First-principles data

At the rev-vdW-DF2 level, D0₂₃-ZrAl3(110) (Al-terminated) with an adlayer of O atoms (1.47 nm² cell) (remark: the surface itself rearranges; at best metastable in rev-vdW-DF2; lies above a mixture of thinner and denser layers in rev-vdW-DF2) shows a work function at a coverage of 10.2 per nm² of 4.98 eV, an adsorbate Bader charge, averaged over the adlayer, at 10.2 adsorbates/nm² of -1.67 e, a work function at a coverage of 14.3 per nm² of 4.92 eV and an adsorbate Bader charge, averaged over the adlayer, at 14.3 adsorbates/nm² of -1.65 e.
According to rev-vdW-DF2//r²SCAN+rVV10, rhodium (111) surface, bare before adsorption, with 16.1 × 10¹⁴ O atoms/cm² adsorbed (0.75 nm² cell) (remark: r2SCAN+rVV10 missed its lab check on level shifts; r2SCAN+rVV10's magnetism here may be an artefact) has a work function (WF) of 6.61 eV and a Δφ vs. the unmodified surface of 1.17 eV.
At the PBEsol on rescaled r²SCAN geometries level, a suspended 2.3 nm diameter [110]-oriented nanowire of Au (gold) (space group Fm-3m) (69 atoms per repeat) (remark: this method missed its lab check on elements' work functions) shows a WF of 5.22 eV.
According to rev-vdW-DF2//r²SCAN+rVV10, silver (111) surface, bare before adsorption, with 3.5 × 10¹⁴ H atoms/cm² adsorbed (0.86 nm² cell) (remark: r2SCAN+rVV10 missed its lab check on level shifts) has a work function (WF) of 4.80 eV and a Δφ vs. the unmodified surface of 0.07 eV.
At the r²SCAN+rVV10 level, molybdenum (211) surface, bare before adsorption, with 2.1 × 10¹⁴ S atoms/cm² adsorbed (0.97 nm² cell) (remark: r2SCAN+rVV10's magnetism here may be an artefact; this method missed its lab check on level shifts) shows a work function (WF) of 4.32 eV and a Δφ vs. the unmodified surface of 0.12 eV.
According to r²SCAN, a self-supporting film (orientation (111), thickness 1.24 nm) of TiSi2 (titanium disilicide) (space group Fddd) (with a the shortest axis and c the longest, 20 atomic layers, both faces Si-terminated and cut 0.28 Å above the next Si layer, with 4.4 H atoms/nm² adsorbed in an ordered layer on the top face) (remark: this method missed its lab check on elements' work functions) has an average work function of the top and bottom surfaces of 4.80 eV.